N(CH3)3* dissociation to CH3N(CH2)CH3* + H* at the (111) surface of iridium was studied in harmonic transition-state theory on r2SCAN+rVV10//rev-vdW-DF2 (remark: the same calculation in rev-vdW-DF2 missed its lab check on barriers), where its log10 of the forward rate constant in s⁻¹ at 200 °C equals 6.3, its log10 of the forward rate constant in s⁻¹ at 300 °C equals 7.4, its log10 of the forward rate constant in s⁻¹ at 400 °C equals 8.3, its log10(k_rev/s⁻¹) at 300 °C, per site at unit coverages equals 3.4 and its log10 of the reaction probability per gas-surface collision at 300 °C equals 0.0.
Within harmonic transition-state theory on r2SCAN+rVV10//rev-vdW-DF2, the reaction COOH(a) → CO2(a) + H(a) on RhSi(011) in the MnP structure with Si termination (axes b < a < c) (remark: the same calculation in rev-vdW-DF2 missed its lab check on barriers) is found to have a log10 of the forward rate constant in s⁻¹ at 200 °C of 5.9, a log10 of the forward rate constant in s⁻¹ at 300 °C of 7.2, a log10 of the forward rate constant in s⁻¹ at 400 °C of 8.0 and a log10(k_rev/s⁻¹) at 300 °C, per site at unit coverages of 4.2.
CF2C(O)CC(CF3)O* dissociation to CF3C(O)CC(CF)O* + F* at the (111) surface of copper was studied in harmonic transition-state theory on r2SCAN+rVV10//rev-vdW-DF2 (remark: the same calculation in rev-vdW-DF2 missed its lab check on barriers), where its log10 of the forward rate constant in s⁻¹ at 200 °C equals 6.1, its log10 of the forward rate constant in s⁻¹ at 300 °C equals 7.4, its log10 of the forward rate constant in s⁻¹ at 400 °C equals 8.2 and its log10(k_rev/s⁻¹) at 300 °C, per site at unit coverages equals 4.8.
Within harmonic transition-state theory on r2SCAN+rVV10//rev-vdW-DF2, SiClF3(a) → SiF3(a) + Cl(a) on the Si-terminated (112) face of the tetragonal polymorph of WSi2 (remark: the same calculation in rev-vdW-DF2 missed its lab check on barriers) is found to have a log10 of the forward rate constant in s⁻¹ at 200 °C of 5.8, a log10 of the forward rate constant in s⁻¹ at 300 °C of 6.9, a log10 of the forward rate constant in s⁻¹ at 400 °C of 7.6, a log10(k_rev/s⁻¹) at 300 °C, per site at unit coverages of -4.9 and a log10 of the reaction probability per gas-surface collision at 300 °C of -6.4.
Within harmonic transition-state theory on rev-vdW-DF2, the reaction Ti(HCl)(NH2)Cl3* → Ti(NH2)Cl3* + HCl* on N/Ti-terminated TiN(100) (remark: this method missed its lab check on barriers; freeing the products takes more than this barrier; only an estimate, as no saddle converged; a reactant or product has no intact minimum) is found to have a log10 of the forward rate constant in s⁻¹ at 200 °C of 11.3, a log10 of the forward rate constant in s⁻¹ at 300 °C of 11.4 and a log10 of the forward rate constant in s⁻¹ at 400 °C of 11.5.
AlH(CH3)Cl_ads → AlH(CH3)_ads + Cl_ads on aluminum-terminated Al3Ta(110) was studied in harmonic transition-state theory on r2SCAN+rVV10//rev-vdW-DF2 (remark: the same calculation in rev-vdW-DF2 missed its lab check on barriers), where its log10 of the forward rate constant in s⁻¹ at 200 °C equals 8.0, its log10 of the forward rate constant in s⁻¹ at 300 °C equals 9.0, its log10 of the forward rate constant in s⁻¹ at 400 °C equals 9.6, its log10(k_rev/s⁻¹) at 300 °C, per site at unit coverages equals 13.0 and its log10 of the reaction probability per gas-surface collision at 300 °C equals 0.0.
CF4* dissociation to CF3* + F* at the (110) surface of molybdenum was studied in harmonic transition-state theory on optB88-vdW//rev-vdW-DF2 (remark: the same calculation in rev-vdW-DF2 missed its lab check on barriers), where its log10 of the forward rate constant in s⁻¹ at 200 °C equals 2.6, its log10 of the forward rate constant in s⁻¹ at 300 °C equals 4.4, its log10 of the forward rate constant in s⁻¹ at 400 °C equals 5.7, its log10(k_rev/s⁻¹) at 300 °C, per site at unit coverages equals -12.1 and its log10 of the reaction probability per gas-surface collision at 300 °C equals -8.7.
Within harmonic transition-state theory on r2SCAN+rVV10//rev-vdW-DF2, the reaction Al(EtCp)I* → AlI* + (EtCp)* on Al/Ir-terminated IrAl(110) (remark: the same calculation in rev-vdW-DF2 missed its lab check on barriers) is found to have a log10 of the forward rate constant in s⁻¹ at 200 °C of 9.2, a log10 of the forward rate constant in s⁻¹ at 300 °C of 10.0, a log10 of the forward rate constant in s⁻¹ at 400 °C of 10.5 and a log10(k_rev/s⁻¹) at 300 °C, per site at unit coverages of 11.0.
Within harmonic transition-state theory on rev-vdW-DF2, the elementary step Si2H6* → SiH3SiH2* + H* on O-covered Ru(0001) with 5.9 preadsorbed O atoms per nm² (supercell area of 1.02 nm²) (remark: this method missed its lab check on clean surfaces' barriers; an adsorbate has partly split; it may split as it lands) is found to have a log10 of the forward rate constant in s⁻¹ at 200 °C of 13.0, a log10 of the forward rate constant in s⁻¹ at 300 °C of 13.0 and a log10 of the forward rate constant in s⁻¹ at 400 °C of 13.0.
Within harmonic transition-state theory on r2SCAN+rVV10//rev-vdW-DF2, the reaction Ru(acac)3* → Ru(acac)2* + acac* on Ru/Si-terminated CsCl-type RuSi(110) (acac: acetylacetonate) (remark: the same calculation in rev-vdW-DF2 missed its lab check on barriers; DFT didn't follow the whole path) is found to have a log10 of the forward rate constant in s⁻¹ at 200 °C of 9.8, a log10 of the forward rate constant in s⁻¹ at 300 °C of 10.5, a log10 of the forward rate constant in s⁻¹ at 400 °C of 11.0, a log10(k_rev/s⁻¹) at 300 °C, per site at unit coverages of -4.1 and a log10 of the reaction probability per gas-surface collision at 300 °C of -0.6.
the dissociation of adsorbed cyclo[CH(SiI2)CHCHCHCH] into adsorbed Cp and SiI2 on the Si-terminated C49-TiSi2(021) surface (lattice parameters a < c < b) was studied in harmonic transition-state theory on r2SCAN+rVV10//rev-vdW-DF2 (remark: the same calculation in rev-vdW-DF2 missed its lab check on barriers), where its log10 of the forward rate constant in s⁻¹ at 200 °C equals -0.1, its log10 of the forward rate constant in s⁻¹ at 300 °C equals 2.6 and its log10 of the forward rate constant in s⁻¹ at 400 °C equals 4.6.
the reaction (Cp)* → CHCHCHCHCH* on Al/Rh-terminated RhAl(110) was studied in harmonic transition-state theory on r2SCAN+rVV10//rev-vdW-DF2 (remark: the same calculation in rev-vdW-DF2 missed its lab check on barriers), where its log10 of the forward rate constant in s⁻¹ at 200 °C equals -4.8, its log10 of the forward rate constant in s⁻¹ at 300 °C equals -1.7, its log10 of the forward rate constant in s⁻¹ at 400 °C equals 0.5 and its decadic logarithm of the backward rate coefficient in s⁻¹ at 300 °C equals 6.5.
Within harmonic transition-state theory on rev-vdW-DF2, the loss of the CH3CH(CH2)CH3 ligand from Al(CH3CH(CH2)CH3)I2* to form AlI2* and CH3CH(CH2)CH3* on the Al-terminated (110) surface of Al3Ti (remark: this method missed its lab check on barriers; an adsorbate has partly split) is found to have a log10 of the forward rate constant in s⁻¹ at 200 °C of 8.1, a log10 of the forward rate constant in s⁻¹ at 300 °C of 8.8 and a log10 of the forward rate constant in s⁻¹ at 400 °C of 9.3.
the reaction CH3NHCH* → CH3NHC* + H* on Co(0001) was studied in harmonic transition-state theory on rev-vdW-DF2 (remark: this method missed its lab check on barriers), where its log10 of the forward rate constant in s⁻¹ at 200 °C equals 13.0, its log10 of the forward rate constant in s⁻¹ at 300 °C equals 13.1, its log10 of the forward rate constant in s⁻¹ at 400 °C equals 13.1 and its log10(k_rev/s⁻¹) at 300 °C, per site at unit coverages equals 6.1.
on Rh(111), the step Rh(CH3NC(CH3)NCH2)(a) → Rh(a) + CH3NC(CH3)NCH2(a) was studied in harmonic transition-state theory on r2SCAN+rVV10//rev-vdW-DF2 (remark: the same calculation in rev-vdW-DF2 missed its lab check on barriers; the slab's lower magnetic state isn't used), where its log10 of the forward rate constant in s⁻¹ at 200 °C equals 9.6, its log10 of the forward rate constant in s⁻¹ at 300 °C equals 10.3, its log10 of the forward rate constant in s⁻¹ at 400 °C equals 10.8 and its log10(k_rev/s⁻¹) at 300 °C, per site at unit coverages equals 9.9.
Within harmonic transition-state theory on rev-vdW-DF2, the reaction SiN(C(CH3)(NCH3))(CH3)* → Me-amd* + Si* on Si-terminated NiSi2(111) (Me-amd: N,N'-dimethylacetamidinate) (remark: this method missed its lab check on barriers) is found to have a log10 of the forward rate constant in s⁻¹ at 200 °C of 7.7, a log10 of the forward rate constant in s⁻¹ at 300 °C of 8.8, a log10 of the forward rate constant in s⁻¹ at 400 °C of 9.5 and a log10(k_rev/s⁻¹) at 300 °C, per site at unit coverages of 5.6.
Within harmonic transition-state theory on optB88-vdW//rev-vdW-DF2, the reaction Ni(tmeda)Cl* + AlH3Cl* → NiH(tmeda)Cl* + AlH2Cl* on Al/Ni-terminated NiAl(110) (tmeda: tetramethylethylenediamine) (remark: the same calculation in rev-vdW-DF2 missed its lab check on barriers; the path may rise further; only an estimate, as no saddle converged; further bonds break past the saddle) is found to have a log10 of the forward rate constant in site⁻¹ s⁻¹ at 200 °C and unit coverages of -11.8, a log10 of the forward rate constant in site⁻¹ s⁻¹ at 300 °C and unit coverages of -7.4, a log10 of the forward rate constant in site⁻¹ s⁻¹ at 400 °C and unit coverages of -4.3 and a log10(k_rev/s⁻¹) at 300 °C, per site at unit coverages of -9.7.
the reaction TaI5* + SiH3* → TaI4* + SiH3I* on Si-terminated TaSi2(10-12) was studied in harmonic transition-state theory on rev-vdW-DF2 (remark: this method missed its lab check on barriers; close to its periodic image, so may depend on the cell's size; the barrier may be far too high, as the path may not begin at the reactant's lowest pose; further bonds break past the saddle), where its log10 of the forward rate constant in site⁻¹ s⁻¹ at 200 °C and unit coverages equals 1.0, its log10 of the forward rate constant in site⁻¹ s⁻¹ at 300 °C and unit coverages equals 3.1, its log10 of the forward rate constant in site⁻¹ s⁻¹ at 400 °C and unit coverages equals 4.6 and its log10(k_rev/s⁻¹) at 300 °C, per site at unit coverages equals 2.7.
the reaction ring-C6* → chain-C6* on Si-terminated PtSi(011) (axes b < a < c) (chain-C6: a chain of bare carbon atoms, ring-C6: a ring of bare carbon atoms) was studied in harmonic transition-state theory on r2SCAN+rVV10//rev-vdW-DF2 (remark: the same calculation in rev-vdW-DF2 missed its lab check on barriers; the surface itself rearranges), where its log10 of the forward rate constant in s⁻¹ at 200 °C equals 9.7, its log10 of the forward rate constant in s⁻¹ at 300 °C equals 10.3, its log10 of the forward rate constant in s⁻¹ at 400 °C equals 10.8 and its decadic logarithm of the backward rate coefficient in s⁻¹ at 300 °C equals -1.9.
Within harmonic transition-state theory on rev-vdW-DF2, *NHNH → *NHN + *H on the Hf/N-terminated HfN(100) facet (remark: this method missed its lab check on barriers; the program warned about an electronic state) is found to have a log10 of the forward rate constant in s⁻¹ at 200 °C of 0.6, a log10 of the forward rate constant in s⁻¹ at 300 °C of 2.8, a log10 of the forward rate constant in s⁻¹ at 400 °C of 4.3, a log10(k_rev/s⁻¹) at 300 °C, per site at unit coverages of 4.5 and a log10 of the reaction probability per gas-surface collision at 300 °C of 0.0.
Within harmonic transition-state theory on r2SCAN+rVV10//rev-vdW-DF2, CHNH* → CH* + NH* on Si-terminated Mo3Si(110) (remark: the same calculation in rev-vdW-DF2 missed its lab check on barriers) is found to have a log10 of the forward rate constant in s⁻¹ at 200 °C of 3.6, a log10 of the forward rate constant in s⁻¹ at 300 °C of 5.3, a log10 of the forward rate constant in s⁻¹ at 400 °C of 6.5 and a log10(k_rev/s⁻¹) at 300 °C, per site at unit coverages of 1.8.
the reaction MoO2Cl2* + SiH3* → MoO2Cl* + SiH3Cl* on Si-terminated hexagonal MoSi2(10-11) was studied in harmonic transition-state theory on optB88-vdW//rev-vdW-DF2 (remark: the same calculation in rev-vdW-DF2 missed its lab check on barriers; further bonds break past the saddle), where its log10 of the forward rate constant in site⁻¹ s⁻¹ at 200 °C and unit coverages equals 3.8, its log10 of the forward rate constant in site⁻¹ s⁻¹ at 300 °C and unit coverages equals 5.3, its log10 of the forward rate constant in site⁻¹ s⁻¹ at 400 °C and unit coverages equals 6.4 and its log10(k_rev/s⁻¹) at 300 °C, per site at unit coverages equals 7.0.
Within harmonic transition-state theory on r2SCAN+rVV10//rev-vdW-DF2, RuCl* → Ru* + Cl* on Al-terminated RuAl(100) (remark: the same calculation in rev-vdW-DF2 missed its lab check on barriers) is found to have a log10 of the forward rate constant in s⁻¹ at 200 °C of 5.9, a log10 of the forward rate constant in s⁻¹ at 300 °C of 7.0, a log10 of the forward rate constant in s⁻¹ at 400 °C of 7.8 and a log10(k_rev/s⁻¹) at 300 °C, per site at unit coverages of 8.1.
Within harmonic transition-state theory on optB88-vdW//rev-vdW-DF2, MoO(NH)Cl* → MoO(HCl)N* on the Mo/N-terminated β-Mo2N(001) surface (remark: the same calculation in rev-vdW-DF2 missed its lab check on barriers) is found to have a log10 of the forward rate constant in s⁻¹ at 200 °C of -11.9, a log10 of the forward rate constant in s⁻¹ at 300 °C of -7.3, a log10 of the forward rate constant in s⁻¹ at 400 °C of -4.1 and a decadic logarithm of the backward rate coefficient in s⁻¹ at 300 °C of 8.7.